First-principles data

| Compound | Case | Method | Remark | Harmonic band position averaged over modes with intensities as weights [1/cm] |
|---|---|---|---|---|
| clean, 2×1-reconstructed (001) face of silicon | band of the antisymmetric deformation of SiH3 bonded to Ge (2 modes per cell) at the reacting site after the step SiH4(g) → SiH3* + H* (at neighbouring atoms of two dimers in one row (bare Si and bare Ge)), lateral cell size 2.4 nm² | DFT (PBEsol) | the product may have lower forms | 888 |
| α-cristobalite SiO2(101) with 4.9 single silanols per nm² | band of the Si-H stretch of SiH2 bonded to two O (2 modes per cell) at the reacting site after the step O-SiH2I* + H2O → O-SiH2(OH)* + HI (earlier: SiH2I2 binds at O-H and loses I as HI), 1.6 nm² cell | rev-vdW-DF2 | such values missed their lab check in r2SCAN+rVV10; the product may have lower forms | 2192 |